Calculated properties

Within r²SCAN ΔSCF on r²SCAN+rVV10 geometries, a surface N atom (bonded to H and Si, and to Si of the adsorbate; donating an H bond to N; 0.1 Å above the adsorbate-free surface's top heavy atom) beside the adsorbed product of the step N-SiH(NMe2)2* + H → N-Si(NMe2)2* + H2 (earlier: SiH(NMe2)3 binds at N-H and loses NMe2 as HNMe2) on β-Si3N4(0001) slab terminated by 6.0 NH2 and 6.0 NH per square nanometer of surface (surface concentration Γ = 0.67 nm⁻²) (remark: its lab check passed, but had no case like this; the product may have lower forms) is found to have a binding energy E_b of the nitrogen 1s level with respect to the vacuum level of the surface without adsorbates (calibrated to one measured line) of 401.35 eV, a N 1s BE shift from the substrate signal of 0.93 eV, an initial-state term of ΔE_B(N 1s) relative to the substrate line of 0.64 eV and a final-state contribution to the N 1s core-level shift relative to the substrate peak of 0.29 eV. O on As's site next to interstitial H in zinc-blende GaAs (F-43m) (net spin 0 μB at charge +2 and 1 μB at charge +1) was studied in DD-r²SCAN (remark: one charge is never the lowest (negative U); one vibration describes it poorly; such values missed their lab check), where its Huang-Rhys parameter for charge state +2, from the relaxed geometry of charge state +1 equals 22, its 1D effective phonon energy ħΩ, charge +2, +2/+1 CCD equals 24 meV, its Huang-Rhys parameter for charge state +1, from the relaxed geometry of charge state +2 equals 22, its 1D effective phonon energy ħΩ, charge +1, +2/+1 CCD equals 26 meV and its photoluminescence linewidth at 0 K for recombination of a conduction-band electron with the defect in charge state +2 equals 0.11 eV. cation–anion co-doped tetragonal ZrO2 (P42/nmc) with La on 3.12% of cation sites and H on 1.56% of anion sites (0 GPa, Zr31LaO63H quasirandom supercell, single configuration) was studied in r²SCAN (remark: not checked against measurements), where its average high-frequency dielectric constant ε_∞ equals 5.07. A substitutional magnesium impurity at the hafnium site paired with a substitutional silicon impurity at the hafnium site in monoclinic hafnium(IV) oxide (charge -1, spin 1/2, about C1 symmetry, nucleus: O with 1 O at 2.08 Å and 3 Hf at 2.09 to 2.15 Å, 2.08 Å from the atom with the most spin) was studied in HSE06 (remark: this charge is never the stable one), where its ¹⁷O isotropic hyperfine coupling constant equals -79.8 MHz, its axial component of the ¹⁷O hyperfine tensor, (A∥ − A_iso)/2 equals -73.2 MHz, its e²qQ/h for ¹⁷O equals -5.72 MHz, its quadrupole asymmetry parameter equals 0.23, its site spin magnetisation (Voronoi-cell integration) equals 0.439 electrons and its spin-up minus spin-down s occupation in the atom's PAW sphere equals 0.013 electrons. A surface Ga atom (bonded to 3 N, and to I of the adsorbate; level with the adsorbate-free surface's top heavy atom) beside reacted SiH2I2 (split into H2ISi (on Ga and N) and I (on Ga)) on bare (10-10) face of GaN (surface concentration Γ = 1.01 nm⁻²) was studied in r²SCAN on r²SCAN+rVV10 geometries (remark: other products may be lower), where its net Bader charge of the gallium atom in the ground state equals 1.49 e and its final-state Bader charge of Ga, including the core-hole charge equals 1.71 e. Within ωB97M-V//ωB97X-D3(BJ), gaseous TiCl4(py) (name: tetrachloro(pyridine)titanium) (remark: not checked against measurements; far from the other functionals) is found to have an adiabatic EA of 2.83 eV and a negative-ion vertical detachment energy of 3.22 eV. Vacancy-mediated migration of lanthanum in aluminium (Fm-3m) (occupying the Al lattice site, associated with a missing Al atom) was studied in r²SCAN (remark: this method missed its lab check on differences between solutes), where its intrinsic diffusion activation energy (equilibrium vacancies) equals 0.84 eV and its diffusion activation energy at constant vacancy concentration equals 0.10 eV. The reaction Si2H5* + H* → SiH2* + SiH4(g) (elimination from an adsorbed fragment; the group's SiH3 leaves with the other site's H, and its Si atom bonds to that site) at neighbouring atoms of two dimers in one row (Ge-Si2H5 and Ge-H) on 2×1-reconstructed Ge(001), otherwise H-terminated (surface cell area 2.56 nm²) was studied in RPBE//r²SCAN+rVV10 (remark: not checked against measurements), where its reaction energy to the separated products equals 0.69 eV, its reaction energy with products still adsorbed equals 0.85 eV and its product desorption energy equals -0.16 eV. gaseous PdCp (name: (cyclopentadienyl)palladium) was studied in binary-encounter-Bethe (BEB) theory on G0W0 levels//ωB97X-D3(BJ) (remark: not checked against measurements; a structure keeps a stray imaginary mode), where its maximum total electron-impact ionization cross section equals 20.3 Å² and its position of the maximum in the electron ionisation cross-section equals 72 eV. Within rev-vdW-DF2, an ordered monolayer of the phosphonic acid C12H24F3O3P (R-PO(OH)2 → RPO3H* + H*, R = 12,12,12-trifluorododecyl, H* on a surface anion) on bare AlN(10-10) (remark: not checked against measurements; a small difference, which magnifies errors; at one density or more, protons moved, so the layer isn't quite the equation's product; at one density or more, the molecules pull a cation off the surface, and may etch it) is found to have an incremental reaction energy per added molecule (3.24 → 4.32 nm⁻², negative if exothermic) of -3.7 eV. Within r²SCAN on r²SCAN+rVV10 geometries, a Ga atom (in a molecule with no bond to the surface; bonded to 3 C) of intact adsorbed GaEt3 on bare Rh(111) (coverage 1.01 per nm²) (remark: at best metastable, as a reacted form is lower; a charge-transfer final state, so the main line may lie higher) is found to have a final-state Bader charge of Ga, including the core-hole charge of 1.20 e and a ΔN_Bader of the adsorbate (core-hole state minus ground state, overestimates charge transfer) of 0.74. Within harmonic transition-state theory on optB88-vdW//rev-vdW-DF2, H loss from N(CH3)2* to give CH3NCH2* and H* on the Si-terminated (10-12) facet of NbSi2 already carrying 13.7 Si adatoms per nm² (1.53 nm² surface supercell) (remark: the same calculation in rev-vdW-DF2 missed its lab check on clean surfaces' barriers; the surface itself rearranges; the layer rearranges into a higher form than its reference, and a lower one may exist; the layer has a lower arrangement that the search missed) is found to have a 200 °C forward rate constant, log10(k/s⁻¹) of 1.6, a 300 °C forward rate constant, log10(k/s⁻¹) of 3.5 and a 400 °C forward rate constant, log10(k/s⁻¹) of 4.9. Within r²SCAN with semicore states, a Zn atom (bonded to 4 O at 1.87 to 2.09 Å) in a-In-Zn-O (cation ratio In:Zn = 1:3) (melt-quench model no. 6, without defects) (remark: such values missed their lab check; a learned potential made the glass) is found to have a ⁶⁷Zn C_Q of -23.8 MHz. Within HSE06+D3(BJ)//r²SCAN+rVV10, Fe_6 adsorbed on F-covered α-cristobalite SiO2(101) (4.9 F/nm²) (lowest-energy geometry found, no chemical reaction with the support) (remark: the same calculation in r2SCAN+rVV10 missed its lab check) is found to have an E_b/n relative to isolated adatoms (positive = attractive) of 1.50 eV and a cluster binding energy per atom with respect to atoms in vacuum (> 0 if bound) of 1.72 eV. Within HSE06, a C dangling bond (backed by three Si, a C adatom on the hollow site) with added H near the interface of SiO2 on the polar faces of 4H-SiC (model 3) (d = 0.4 Å into a-SiO2 from interface 1, 4H-SiC(0001) Si face / a-SiO2) (remark: one site in one model) is found to have a net spin moment of the cell at charge -1 of 1 μ_B and a Hirshfeld spin moment of the Si atom carrying the most spin, charge state -1 of 0.39 μ_B. Within transition-state theory on PBEsol with r²SCAN+rVV10's prefactor, a single Hf adatom on Mo(211) (remark: the same calculation in r2SCAN+rVV10 missed its lab check on barriers) is found to have a k_hop,2 per path, second-easiest direction (T = 25 °C) of 8.7e-32 s⁻¹, a k_hop,2 per path, second-easiest direction (T = 100 °C) of 4.9e-23 s⁻¹, a k_hop,2 per path, second-easiest direction (T = 250 °C) of 4.7e-13 s⁻¹ and a k_hop,2 per path, second-easiest direction (T = 400 °C) of 1.6e-07 s⁻¹. one Mn adatom on free-standing graphene with an isolated C vacancy at a biaxial tensile strain of 2% was studied in rev-vdW-DF2 on r²SCAN+rVV10 geometries (remark: the same calculation in r2SCAN+rVV10 missed its lab check), where its energy change from an adatom on the pristine sheet to the most stable site equals -6.47 eV and its transition-state energy for passing through the sheet, relative to an adatom on the pristine sheet equals -4.37 eV. Ga on Sn's site next to Sb on Sn's site in rutile SnO2 (P42/mnm) (charge +1, spin 1/2, about Cs symmetry, nucleus: Sn with 6 O at 2.07 Å, 4.66 Å from the atom with the most spin) was studied in r²SCAN on HSE06 geometries, where its site spin magnetisation (Voronoi-cell integration) equals -0.001 electrons. Within ωB97X-D3(BJ), the abstraction reaction SiCl(CH3)3 + SiCl3 → Si(CH3)3 + SiCl4 in the gas phase is found to have a Si–Cl interatomic distance for the bond that reacts in the first reactant of 2.08 Å, a Si–Cl Mayer bond order in the first reactant (reacting bond) of 1.09 and a net charge on the Si atom in reactant 1 by Hirshfeld partitioning of 0.39 e. Within r²SCAN, an In atom (bonded to 5 O; to 6 O without the defect; 2.40 Å from the defect) at an O vacancy holding one H (charge -1; as H on metal; the missing O was bonded to 1 In, 1 Ga and 2 Zn; nearest metals Ga at 1.8 Å, Zn at 2.1 Å, In at 2.4 Å, Zn at 2.7 Å and Ga at 3.2 Å) in amorphous multicomponent oxide with In, Ga and Zn cations in a mole ratio of 3:2:1 (remark: not checked against measurements; a learned potential made the glass; it may ionize in a larger cell; metals trap two of the electrons, and in HSE06 such forms are almost never as stable as charge +1; without the cell's charged background, about 0.2 eV higher per unit of positive charge; with the core hole its sign may differ) is found to have an initial-state In 1s core-level binding energy shift relative to the In average in the defect-free film of 0.25 eV and a defect-induced initial-state shift in the In 1s binding energy of the same atom of 0.55 eV. An O atom (neighbours In at 2.01 Å (which has 4 O), Zn at 2.01 Å (4 O), Zn at 2.12 Å (4 O), Zn at 2.27 Å (4 O); 2.29 Å from the defect) at an O vacancy (charge 0; the missing O was bonded to 1 In and 3 Zn; nearest metals Zn at 1.7 Å, Zn at 1.9 Å, Zn at 2.0 Å, In at 2.6 Å and Zn at 3.1 Å) in amorphous In-Zn oxide (In:Zn = 1:5) was studied in HSE06 ΔSCF on r²SCAN geometries (remark: not checked against measurements; a learned potential made the glass; it may ionize in a larger cell), where its ΔBE(O 1s) relative to the O mean in the defect-free film equals -0.37 eV. Within HSE06, Co on Si's site in 3C-SiC (F-43m) (3C polytype, charge 0, spin 1/2, about Cs symmetry, nucleus: Si with 4 C at 1.86 to 1.89 Å, 3.13 Å from the atom with the most spin) (remark: the isotropic part lacks core polarization) is found to have a weakest principal silicon-29 hyperfine coupling of -20.8 MHz, a ²⁹Si principal hyperfine coupling constant (intermediate in magnitude) of -21.5 MHz and a largest-magnitude principal component of A(²⁹Si) of -26.3 MHz. Within HSE06 on r²SCAN geometries, an In atom (neighbours O at 2.10, 2.12, 2.13, 2.16 and 2.18 Å; nearest metal In at 2.91 Å; 6.88 Å from the defect) at interstitial H (charge 0; as a hydroxyl; nearest metals Ga at 2.4 Å, Zn at 2.6 Å, In at 2.7 Å, Ga at 3.2 Å and Zn at 3.2 Å) in amorphous InGaZnO4 of low density (4.75 g/cm³) (remark: a learned potential made the glass; it may ionize in a larger cell) is found to have a s-like net spin within the atom's PAW radius of 0.003 electrons, an on-site p spin magnetisation within the PAW radius of 0.001 electrons and a d spin density integrated over the atom's PAW sphere of 0.000 electrons. One He atom in amorphous Y2O3 (at one cell's bottleneck, in a ring of 3 Y and 3 O atoms, centred 1.92 Å from the nearest atom of the undisturbed glass, closest contact He to O 2.08 Å) was studied in PBE0-D3(BJ) on r²SCAN+rVV10 geometries (remark: not checked against measurements; a learned potential made the glass; bonds of the glass change), where its E_a for permeation (highest transition state on the easiest route through the glass vs. the free gas) equals 1.30 eV and its overall diffusion barrier along the optimal minimum-energy path (MEP) through the glass, referenced to the lowest-energy site equals 0.89 eV.